formula & symmetry & case & observed & functional & remark & result \\
\hline
AuLaS2 & Pc & neutral sulfur vacancy (next to 2 Au), 32-atom supercell, referenced to the pure elements & - & r2SCAN+D4 & - & formation energy 2.42 eV \\
LaYNiCu & Amm2 & - & - & DFT-r2SCAN & - & density of states within about 0.2 eV of the Fermi energy 0.808 states/eV per atom \\
G-phase Al12Mn & - & antimony atom occupying a manganese lattice site, on 1 of 4 sublattice sites & - & DFT-r2SCAN & - & substitutional energy 4.47 eV \\
Ra2TeF2 & I4/mmm & (101) surface, 8.5 Å film & - & PET-MAD-S 1.6 (machine-learned potential) & - & E_surf 0.48 J/m² \\
CGaHf2 & R-3m & (11-20) facet, thickness t = 4.9 Å & - & DFT-r2SCAN & - & density of states within about 0.2 eV of the Fermi energy 0.639 states/eV per atom \\
MgZr2Pt & P4mm & (110) surface, 11.7 Å film & - & mBEEF & - & density of states within about 0.2 eV of the Fermi energy 0.709 states/eV per atom \\
Hf2N8TaZr5 & P1 & oxygen atom occupying a nitrogen lattice site (site 8 of 8), on 1 of 16 sublattice sites & - & DFT-PBEsol & - & density of states within about 0.4 eV of the Fermi energy 0.285 states/eV per atom \\
K3TaNb2O9 & Pm & neutral Nb vacancy (site 1 of 2), 30-atom cell & - & DFT-HSE06 & - & calculated max. energy gap near E_F 0.752 eV; calculated gap between the highest occupied and lowest unoccupied levels 0.000 eV; total spin magnetic moment of the cell 5 Bohr magnetons; maximum atom-resolved spin moment 0.958 Bohr magnetons \\
Cr4Cu2CN & Pmm2 & - & - & PET-OMat-S (machine-learned potential) & - & enthalpy of formation -0.03 eV atom⁻¹ \\
S2Se2VW & P3m1 & neutral sulfur-on-tungsten antisite defect (next to 6 Se), 36-atom host supercell & - & r2SCAN+rVV10 & - & density of states within about 0.4 eV of the Fermi energy 0.302 states/eV per atom; spin polarization around the Fermi energy -26.32 %; total spin magnetic moment of the cell 5.767 Bohr magnetons; maximum atom-resolved spin moment 0.989 Bohr magnetons \\
B2CS & I-42d & In substituting for B, 1 in 32 & - & DFT-r2SCAN & - & a-axis lattice constant 4.203 angstrom; lattice parameter c 8.283 angstrom; mean distance between the dopant and its 2 nearest neighbours 2.027 angstrom; change in cell volume per atom 3.641 % \\
wurtzite GaP & P63mc & (11-20) surface, 5.7 Å film & GaP (F-43m): ionisation energy = 6.05 eV & DFT-PBEsol & - & ionization energy 5.68 eV \\
FeMnNiPt & Imm2 & gold atom occupying a nickel lattice site, on 1 of 8 sublattice sites & - & DFT-PBEsol & - & a-axis lattice constant 3.643 angstrom; b lattice parameter 3.680 angstrom; lattice parameter c 7.380 angstrom; mean distance between the dopant and its 12 nearest neighbours 2.672 angstrom; change in cell volume per atom 2.429 % \\
Hf2N4NbTi & R3m & - & - & DFT-PBEsol & - & density of states within about 0.2 eV of the Fermi energy 0.345 states/eV per atom \\
Bi2In5Te & Fmm2 & neutral bismuth-on-tellurium antisite defect, 32-atom supercell, referenced to the pure elements & - & DFT-PBEsol & - & formation energy 0.48 eV \\
AuGe4La2Pt & P-1 & - & - & DFT-r2SCAN & - & density 9.188 g cm⁻³; average nearest-neighbor distance 2.697 angstrom; a-axis lattice constant 6.308 angstrom; b lattice parameter 6.309 angstrom; lattice parameter c 9.005 angstrom; mean bond length at the Pt site for 5-fold coordination 2.509 angstrom \\
CdSnS2 & P63mc & (11-20) surface, 10.2 Å film & - & DFT-PBEsol & - & electron affinity (EA) 3.92 eV \\
W5Mo3 & P4/mmm & (110) surface, 6.7 Å film & - & DFT-HSE06 & - & electron work function 4.86 eV \\
A15 GeMo3 & - & cobalt atom occupying a germanium lattice site, on 1 of 8 sublattice sites & - & DFT (LDA) & doubtful: it includes the strain energy of another functional's geometry & substitutional energy 0.86 eV \\
F6IrK2 & P-3m1 & - & - & DFT-HSE06 & - & calculated max. energy gap near E_F 2.523 eV; calculated gap between the highest occupied and lowest unoccupied levels 1.982 eV; maximum atom-resolved spin moment 0.636 Bohr magnetons \\
Hf3ZrCN2 & R3m & Cl substituting for N (next to 6 Hf), 1 in 8 & - & DFT-r2SCAN & - & density of states within about 0.4 eV of the Fermi energy 0.398 states/eV per atom \\
CHf4N4Nb & R3m & neutral hydrogen interstitial defect, 30-atom host supercell & - & DFT-HSE06 & - & density of states within about 0.4 eV of the Fermi energy 0.256 states/eV per atom \\
Si4Ti3Zr2 & P21/c & (010) facet, thickness t = 6.8 Å & - & DFT-r2SCAN & - & average nearest-neighbor distance 2.543 angstrom; slab thickness between the outermost nuclei 5.633 angstrom; minimum distance between any two atoms 2.417 angstrom \\
Ge2La3Pt4 & C2/m & (010) facet, thickness t = 6.5 Å & - & DFT-PBEsol & - & electron work function 3.69 eV \\
RhPt4Al5 & P4/m & (110) surface, 19.1 Å film & - & r2SCAN+SOC & doubtful: it includes the strain energy of another functional's geometry & E_surf 1.73 J/m² \\
AgCCa2 & Cmcm & - & - & PET-MAD-S 1.6 (machine-learned potential) & - & enthalpy of formation 0.22 eV atom⁻¹ \\
NbVO5 & P21/m & (010) surface, 3.7 Å film & - & MACE-MPA-0 (machine-learned potential) & - & E_surf 0.47 J/m² \\
wolframite-type NiMoO4 & P2/c & Cu substituting for Mo, 1 in 4 & - & DFT-PBEsol & not the ground state; doubtful: the cell isn't fully relaxed & calculated gap between the highest occupied and lowest unoccupied levels 0.000 eV \\
Ru2VZn & Fm-3m & neutral vanadium vacancy, 32-atom host supercell & - & DFT-PBEsol & - & density of states within about 0.4 eV of the Fermi energy 0.885 states/eV per atom \\
BiLa3Sn4 & I4/mcm & magnesium atom occupying a tin lattice site, on 1 of 16 sublattice sites & - & DFT-PBEsol & - & density of states within about 0.4 eV of the Fermi energy 0.580 states/eV per atom \\
Al4Ga4N7P & Cm & neutral nitrogen vacancy (site 4 of 7), 32-atom supercell, referenced to the pure elements & - & DFT-PBEsol & - & formation energy 3.57 eV \\
Bi2Sb4Te9 & P3m1 & neutral Sb vacancy (site 4 of 4), 45-atom cell, from the pure elements & - & PET-MAD-S 1.6+D3(BJ) (machine-learned potential) & - & formation energy 1.65 eV \\